{"formula": "Ga-doped Σ13 (320)[001] symmetric tilt grain boundary in fcc Cu", "case": "solute swapped for a Cu atom 1.3 Å from the plane of the boundary, one per 0.69 nm² of boundary area", "xc": "r2SCAN", "remark": "this method missed its lab check", "dopant or impurity segregation energy, bulk Cu substitutional site as zero (negative if trapped) [eV]": -0.08}